wurtzite GaN [P63mc], S on N's site, charge +1, C3v symmetry by DFT-r2SCAN => average S–Ga bond length over 4 bonds to the defect S 2.250 Å, total spin moment m<sub>spin</sub> 0 μB